Calculated properties

Within optPBE-vdW, Ti3Mo2Pt (P4/mmm) is found to have an average DOS within approximately ±0.2 eV of the Fermi level of 1.039 states/eV per atom. CdNbCl4 (No. 12) was studied in r2SCAN+D3(BJ), where its atomic volume equals 25.3 A^3/atom. In experiments on Sb2O5 (phase not stated), the band gap is 3.0 eV (anodic passive film on the metal). Within r2SCAN0, Sb2O5 (C2/c) is found to have a calculated energy gap of 3.82 eV. Within r2SCAN+rVV10, InGaCaS4 (No. 125) is found to have a direction-averaged hole mass mh (harmonic mean) of 0.802 m_0. MoSn2 (I4/mcm) was studied in DFT (LDA), where its atomic volume equals 20.0 A^3/atom. HfSnSi2O7 (No. 5) was studied in DFT (r2SCAN), where its low-frequency dielectric constant equals 31.2. Within r2SCAN+rVV10+SOC, PtSnTiSe6 (No. 149) is found to have a calculated Eg^dir of 0.464 eV. Within DFT (PBEsol), Al2Cu2SeTe3 (No. 5) is found to have an average electron effective mass of 0.12 m_0. Bi2Sb2SSeTe4 (No. 8) was studied in mTASK, where its direction-averaged hole mass mh (harmonic mean) equals 0.217 m_0. In experiments on unstrained Ga2S3 (Cc), the band gap is 2.8 eV. gallium(III) sulfide (No. 44) ((001) in-plane biaxial strain of +1%) was studied in evGW0@r2SCAN, where its calculated Eg^dir equals 3.332 eV. ZnPbP2 (I-42d) (+2% biaxial strain in the (001) plane) was studied in DFT (r2SCAN), where its lattice constant a equals 5.854 Å, its lattice parameter c equals 11.37 Å, its crystallographic density Dx equals 5.704 g cm⁻³, its mean nearest-neighbor separation equals 2.457 Å, its shortest bond length from Pb to its first coordination sphere equals 2.635 Å and its maximum distance from Pb to its first-shell neighbors equals 2.635 Å. Within DFT (r2SCAN), Ni10PtFe (No. 12) is found to have an atomic volume of 11.1 A^3/atom. VZnAgO4 (No. 82) ((100) in-plane biaxial strain of -0.8%) was studied in DFT (r2SCAN), where its strain energy Es equals 0.404 meV/atom and its average in-plane stress (tensile positive) equals -0.532 GPa. Within DFT (r2SCAN), ZnRh2Hf (No. 139) (in the unit cell of TaRh2Zn) (remark: without LO-TO splitting) is found to have a highest phonon wavenumber at q = 0 (without LO–TO splitting) of 212 1/cm. Within r2SCAN+SOC, In3Ga2Bi5 (R3m) (on the lattice of In3Ga2Sb5) is found to have a calculated energy gap of 0.00 eV. Within DFT (r2SCAN), MoNb2Sc (No. 71) is found to have an average DOS within approximately ±0.2 eV of the Fermi level of 1.236 states/eV per atom, a mean Fermi velocity ⟨vF⟩ of 3.575 10⁵ m/s, a directionally averaged bare plasma frequency of 5.519 eV and a ρ0λ averaged over transport directions of 6.998 10⁻¹⁶ Ω m².